| Crystal | Symmetry | Case | Functional | Remark | Result | experiment |
|---|---|---|---|---|---|---|
| triclinic ordered GeSe₀.₇₅S₀.₂₅ | P-1, no. 2 | hydrogen substitutional on sulfur (H_S), ordered alloy | DD-RSH-CAM | this method missed its lab check | transition level ε(+/-) measured from the VBM 0.81 eV; transition level ε(+/-) measured down from the CBM 0.60 eV | - |
| cubic ZnS | - | interstitial potassium atom (Kᵢ) | HSE | a lower state may be missing; the host's gap may be too narrow; this method missed its lab check | transition level ε(+/0) measured from the VBM 3.04 eV; donor ionization energy (+/0) 0.34 eV | - |
| cobalt interstitial in amorphous La₂Hf₂O₇ | - | ensemble mean over amorphous models, lowest-energy site in each | PBEsol on r²SCAN geometries | not checked against measurements; a learned potential made the glass | transition level ε(3+/2+) measured from the VBM 0.99 eV; transition level ε(2+/+) measured from the VBM 2.02 eV; transition level ε(+/0) measured from the VBM 2.23 eV; acceptor ionization energy (0/-) 2.67 eV | - |
| ordered Hf₀.₅Zr₀.₅O₂ | Pc, no. 7 | complex of an aluminum substitutional on zirconium and an yttrium substitutional on zirconium (Al_Zr–Y_Zr), ordered alloy, lowest-energy configuration for each charge state | DD-r²SCAN | the pair may not be bound; its two charges lie on unlike sites or axes; not checked against measurements | transition level ε(0/2-) measured from the VBM 1.72 eV; pressure coefficient of ε(0/-2) − EV -5 meV/GPa; pressure coefficient of the depth of the (0/-2) charge transition level below the conduction band edge 18 meV/GPa | - |
| monoclinic Ga₂O₃ | - | complex of a tin substitutional on gallium and a zinc substitutional on gallium (Sn_Ga–Zn_Ga), ground-state configuration in each charge state | HSE | the pair may not be bound; its two charges lie on unlike sites or axes; not checked against measurements | transition level ε(2+/+) measured from the VBM 0.35 eV; pressure coefficient of ε(+2/+1) − EV -15 meV/GPa; pressure coefficient of the depth of the (+2/+1) charge transition level below the conduction band edge 61 meV/GPa | - |
| an extra Mo atom in amorphous Na2Si2O5 | - | mean over cells' lowest sites | r²SCAN | not checked against measurements; a learned potential made the glass | transition level ε(3+/2+) measured from the VBM 1.65 eV; transition level ε(2+/+) measured from the VBM 2.80 eV; transition level ε(+/0) measured from the VBM 2.96 eV | - |
| tetragonal TiPbO₃ | - | manganese substitutional on titanium (Mn_Ti) | HSE | less sure for a partly filled d or f shell; the host's gap is unsure; this method missed its lab check | acceptor ionization energy (0/-) 0.97 eV; transition level ε(0/-) measured down from the CBM 2.15 eV; transition level ε(-/2-) measured from the VBM 1.49 eV; transition level ε(-/2-) measured down from the CBM 1.63 eV | - |
| stibnite Sb₂S₃ | Pnma, no. 62 | interstitial nickel atom (Niᵢ) | G₀W₀@r²SCAN + r²SCAN+rVV10 relaxation energies | a lower state may be missing; less sure for a partly filled d or f shell; not converged with the cell's size; not checked against measurements | transition level ε(+/0) measured from the VBM 1.05 eV | - |
| rock-salt MgO | - | oxygen monovacancy (V_O), spin state with total moment 1 μB for defect charge +1 and 0 μB for defect charge 0 | r²SCAN | this method missed its lab check | transition level ε(+/0) measured from the VBM 3.09 eV; donor ionization energy (+/0) 2.60 eV | - |
| bixbyite In2O3 | Ia-3 | vacancy of In next to interstitial F, on the In site with 6 O neighbours at a mean 2.19 Å, net spin 1 μB at charge -1 and 0 μB at charge -2 | HISS | one charge is never the lowest (negative U); the same atoms are lower as another defect; it has rearranged away from the named sites; this method missed its lab check | transition level ε(-/2-) measured from the VBM 1.95 eV; transition level ε(-/2-) measured down from the CBM 1.60 eV | - |
| beta-Si₃N₄ | - | complex of a boron substitutional on silicon and a nitrogen monovacancy (B_Si–V_N), N site surrounded by 3 Si atoms averaging 1.73 Å away, m_tot(q = 0) = 0 μB, m_tot(q = -1) = 1 μB | DD-r²SCAN | one charge is never the lowest (negative U) | acceptor ionization energy (0/-) 5.38 eV; transition level ε(0/-) measured down from the CBM 1.57 eV | - |
| alpha-Al2O3 | R-3c | Mg on Al's site next to interstitial H, net spin 2 μB at charge +2 and 1 μB at charge +1 | r²SCAN | it has rearranged away from the named sites; one charge is never the lowest (negative U); one charge would lose its carrier to a band; this method missed its lab check | transition level ε(2+/+) measured from the VBM -0.13 eV; transition level ε(2+/+) measured down from the CBM 7.28 eV | - |
| luzonite Ga₀.₇₅Al₀.₂₅As | - | rhenium substitutional on gallium (Re_Ga), ordered alloy | DD-RSH-CAM | spin-orbit coupling matters here, and is left out; less sure for a partly filled d or f shell | transition level ε(+/0) measured from the VBM 0.45 eV; donor ionization energy (+/0) 1.44 eV; acceptor ionization energy (0/-) 1.70 eV; transition level ε(0/-) measured down from the CBM 0.20 eV | - |
| zinc-blende GaP | F-43m | Ni on Ga's site, in its lowest form at each charge | r²SCAN | the spin is unsure; not checked against measurements | acceptor ionization energy (0/-) 0.49 eV; pressure coefficient of ε(0/-1) − EV 2 meV/GPa; pressure coefficient of the depth of the (0/-1) charge transition level below the conduction band edge -21 meV/GPa | GaP (F-43m): defect level above the valence band = 500 meV, or 0.5 eV (for Ni, acceptor, Ni3+ (d7)) |
| In3AlAs4 | P-43m | Rh on Al's site, an ordered alloy | r²SCAN+rVV10 with HSE06 band edges | spin-orbit coupling matters here, and is left out; less sure for a partly filled d or f shell | transition level ε(+/0) measured from the VBM 0.54 eV; donor ionization energy (+/0) 0.50 eV; acceptor ionization energy (0/-) 0.81 eV; transition level ε(0/-) measured down from the CBM 0.23 eV | - |
| InGaZnO4 | P2/m | Mg on Zn's site next to a vacancy of In, with its cations ordered, on the In site with 6 O neighbours at a mean 2.19 Å, net spin 1 μB at charge -2 and 0 μB at charge -3 | DD-r²SCAN | the same atoms are lower as another defect; the pair isn't bound at some charges | transition level ε(2-/3-) measured from the VBM 2.17 eV; transition level ε(2-/3-) measured down from the CBM 1.91 eV | - |